| Formula | Space group | Functional | Result |
|---|---|---|---|
| rhombohedral Sc$_{2}$Ga$_{2}$S | #166 | r²SCAN | intermediate-to-maximum principal plasma frequency ratio 1; flat-surface solar absorptance 40 %; T$_{vis}$ (daylight, 10 nm thick film) 33 %; Q$_{LSP}$ (−ε′/ε″) at 633 nm 0.32; R at 633 nm 56 %; 633 nm reflectivity contrast between light polarizations 17 points |
| orthorhombic TbWC$_{2}$ | #62 | r²SCAN | intermediate-to-maximum principal plasma frequency ratio 0.88; flat-surface solar absorptance 50 %; T$_{vis}$ (daylight, 200 nm thick film) 0.00 %; Q$_{LSP}$ (−ε′/ε″) at 555 nm 0.00; R at 555 nm 46 %; 555 nm reflectivity contrast between light polarizations 5 points |
| orthorhombic Sc$_{3}$Sn$_{7}$ | #65 | r²SCAN | intermediate-to-maximum principal plasma frequency ratio 0.96; flat-surface solar absorptance 31 %; T$_{vis}$ (daylight, 10 nm thick film) 16 %; Q$_{LSP}$ (−ε′/ε″) at 633 nm 0.34; R at 633 nm 66 %; 633 nm reflectivity contrast between light polarizations 2 points |
| orthorhombic Ca$_{5}$Cd$_{2}$ | #72 | r²SCAN | intermediate-to-maximum principal plasma frequency ratio 0.87; flat-surface solar absorptance 31 %; T$_{vis}$ (daylight, 10 nm thick film) 49 %; Q$_{LSP}$ (−ε′/ε″) at 633 nm 1.19; R at 633 nm 69 %; 633 nm reflectivity contrast between light polarizations 13 points |